When La4C5Cl2 (C2/m) is calculated with r2SCAN, the density of states at the Fermi energy is 0.36 per eV per atom. When Sc5HfGa6 intermetallic (Immm) is calculated with r2SCAN, the density of states at the Fermi energy is 0.43 per eV per atom. We ran r2SCAN on the scandium cobalt nickel phosphide ScCoNiP2 (I-4m2) and found that its density of states at the Fermi energy is 0.43 per eV per atom. We ran r2SCAN on SrNi4Ga6 intermetallic (P-6m2) and found that its density of states at the Fermi energy is 0.34 per eV per atom. When SrCaSn3 intermetallic (Cmcm) is calculated with r2SCAN, the density of states at the Fermi energy is 0.28 per eV per atom. We ran r2SCAN on Zr8C3ON3 (R-3m) and found that its density of states at the Fermi energy is 0.48 per eV per atom. When Nb4Pt (C2/m) is calculated with r2SCAN, the density of states at the Fermi energy is 0.76 per eV per atom. When Ca2Pd3AgAl4 (P-4m2) is calculated with r2SCAN, the density of states at the Fermi energy is 0.48 per eV per atom.